DD-RSH-CAM run on zinc-blende ZnS (space group F-43m), B on S's site (remark: this charge state isn't settled) finished: shortest B–Zn bond length, q = -2 = 2.02 angstrom, boron displacement from the lattice site in the -2 charge state = 0.07 angstrom